| formula | method | remark | log10 of an upper bound on the high-pressure rate constant in s⁻¹ (200 °C) | log10 of an upper bound on the high-pressure rate constant in s⁻¹ (300 °C) | log10 of an upper bound on the high-pressure rate constant in s⁻¹ (400 °C) |
|---|---|---|---|---|---|
| gas-phase reaction CdH2 → CdH + H | a collision-limit estimate on PBE0-D3(BJ) | not checked against measurements | -15.1 | -9.5 | -5.6 |